When Al2TaNbO8 (Cm) (-1% biaxial strain in the (100) plane) is calculated with HSE06@PBE, the calculated min. direct gap is 5.949 eV.